Calculated properties

HSE06 + one-dimensional multiphonon theory run on HfZrO4 (#7), yttrium–vacancy defect pair (Y(Zr)–V(O)), on the O site with 1 Hf + 2 Zr neighbours at a mean 2.11 Å, net spin 0 μB at charge -1 and 1 μB at charge -2, in a metastable form at charge -1 (remark: one charge is never the lowest (negative U); the pair isn't bound at some charges; such values missed their lab check badly, and real capture can be far faster) finished: electron trapping cross-section at 300 K, direct multiphonon mechanism, trap charge -1 before capture = 4e-18 cm², electron trapping cross-section at 150 K, direct multiphonon mechanism, trap charge -1 before capture = 5.8e-19 cm², electron trapping cross-section at 450 K, direct multiphonon mechanism, trap charge -1 before capture = 1e-17 cm², electron trapping coefficient at 300 K via direct multiphonon emission, trap charge state -1 prior to capture = 3.4e-11 cm³/s, Ea of the electron capture cross section around 300 K, defect initially in charge state -1 = 0.07 eV
unimolecular rate theory on r²SCAN-D4//PBE0-D3(BJ) run on gaseous RhCl(PF3)2, 10 Pa in 100 Pa of N2 (remark: the same calculation in ωB97M-V missed its lab check on main-group rates; faster routes may be missing; the program warned about an electronic state) finished: log10 of an upper bound on the summed rates of all one-step unimolecular decomposition channels in s⁻¹ at 100 °C = -14.3, log10 of an upper bound on the summed rates of all one-step unimolecular decomposition channels in s⁻¹ at 200 °C = -7.0, log10 of an upper bound on the summed rates of all one-step unimolecular decomposition channels in s⁻¹ at 300 °C = -2.3, log10 of an upper bound on the summed rates of all one-step unimolecular decomposition channels in s⁻¹ at 400 °C = 1.1
HSE06+D3(BJ) run on near-interface V_S–H defect in an a-Al2O3/ML MoS2 stack, 1.5 Å into the monolayer MoS2 from interface 1 (remark: one site in one model) finished: net spin moment of the cell at charge 0 = 1 μ_B, closest-neighbor bond length of the H atom, to Mo, charge state 0 = 1.919 angstrom, Q(H) from IAO analysis, charge state 0 = -0.21 e, largest Hirshfeld atomic magnetic moment, on Mo, in charge state 0 = 0.74 μ_B
r²SCAN on r²SCAN+rVV10 geometries run on glassy GeSe2, reaction Ge-Se + NH3 → Ge-NH2 + H-Se of one molecule with one Ge-Se bond, at one 2.37 Å bond picked for a low transition state, with the attacked Ge bonded to 4 Se, and the leaving Se to 2 Ge at an angle of 101° to the bond (remark: the same calculation in r2SCAN+rVV10 missed its lab check on reaction energies; a learned potential made the glass) finished: energy of reaction from the separated gas molecule and glass, negative when energetically favored = 0.45 eV
PBEsol ΔSCF on r²SCAN+rVV10 geometries run on bare zinc-blende ZnS(110), C atom (bonded to 3 H and Si; one of 3 alike) of intact adsorbed SiMe3(NMe2), coverage 0.82 per nm² (remark: not checked against measurements) finished: C 1s BE shift referenced to C attached to 3 H and one Si in TMSDMA vapor = 0.05 eV
transition-state theory on RPBE//r²SCAN+rVV10 run on GaN(0001) with 75 % F coverage relative to top-layer Ga, ligand transfer F* + Hacac → acac* + HF, which hands acac to a top Ga atom (originally bonded to 3 N and 3 F), 1.40 nm² cell (remark: r2SCAN+rVV10 missed its lab check on barriers; a higher saddle may lie on the way; other bonds change too; the barrier may be largely the molecule's release from another site; the polar slab has an unscreened field; the products lie above the transition state) finished: log10 of the surface reaction rate constant in s⁻¹ at 150 °C, from the adsorbed state = 6.9, log10 of the surface reaction rate constant in s⁻¹ at 250 °C, from the adsorbed state = 8.0, log10 of the surface reaction rate constant in s⁻¹ at 350 °C, from the adsorbed state = 8.8
r²SCAN+rVV10 run on short-circuited Ag(110)/Pca2_1-Hf0.5Zr0.5O2(001)/Ag(110) heterostructure, 8 cation planes thick, ordered alloy, fcc Ag strained to fit the film, abrupt single-domain model, polarization counted from cubic fluorite (remark: not checked against measurements) finished: bulk value of the average out-of-plane cation–anion polar shift = 0.29 angstrom
HSE06 run on α-Al2O3, yttrium–yttrium defect pair (Y(Al)–Y(Al)), charge +1, spin 1/2, about C1 symmetry, nucleus: Y with 9 O at 2.03 to 2.88 Å, part of the defect, 2.51 Å from the atom with the most spin (remark: the isotropic part lacks core polarization) finished: A_iso(⁸⁹Y) = 7.47 MHz, ⁸⁹Y dipolar hyperfine coupling constant T (A∥ = A_iso + 2T) = -0.93 MHz
r²SCAN+rVV10 run on bare Ru(0001), band of the up-and-down vibration of H bonded to three Ru (one mode per cell) at the reacting site after the step NH2* → NH* + H* (earlier: NH2 is adsorbed alone), 1.0 nm² cell (remark: not checked against measurements; the product may have lower forms) finished: IIR per cell (E ⊥ surface) = 0.3 km/mol
HSE06 run on monoclinic ZrO2, iron substituting for zirconium (Fe(Zr)), charge -2, spin 2, about C1 symmetry, nucleus: Zr with 7 O at 1.96 to 2.34 Å, 3.87 Å from the atom with the most spin (remark: hardly checked against measurements for such a metal; the isotropic part is numerically unsure by about 3 MHz; the isotropic part lacks core polarization) finished: ⁹¹Zr isotropic hyperfine coupling constant = -1.67 MHz
rev-vdW-DF2 run on α-cristobalite SiO2(101) surface with 4.9 single silanol groups per nm², band of the O-H stretch of hydrogen-bonded OH bonded to Si (one mode per cell) at the reacting site before the step O-Hf(OMe)3* → O-HfH(OMe)2* + H2C=O (earlier: Hf(OMe)4 monomer binds at O-H and loses OMe as MeOH), 1.6 nm² cell (remark: not checked against measurements) finished: IIR per cell (E ⊥ surface) = 250 km/mol
PBEsol run on Mo3Si (Pm-3n), Cr3Si-type structure, in shear on (001) along [010], other stresses relaxed (remark: the same calculation in r2SCAN missed its lab check; in r2SCAN an instability sets in before the peak) finished: theoretical shear strength at the first true-stress peak = 24.3 GPa